| Formula | Case | Method | Remark | Mean cation Bader charge q_Bader in cation plane 13 [e] | Mean cation Bader charge q_Bader in cation plane 14 [e] | Mean cation Bader charge q_Bader in cation plane 15 [e] | Mean cation Bader charge q_Bader in cation plane 16 [e] | Mean cation Bader charge q_Bader in cation plane 17 [e] |
|---|---|---|---|---|---|---|---|---|
| tetragonal (P4mm) PbZr0.5Ti0.5O3(001) sandwiched between short-circuited Pt(001) electrodes | 17 cation planes thick, ending in (Zr,Ti)O2, ordered alloy, fcc Pt strained to fit the film, abrupt single-domain model, planes counted from the interface that the polarization points away from | r²SCAN+rVV10 | not checked against measurements | 2.46 | 1.40 | 2.45 | 1.40 | 2.31 |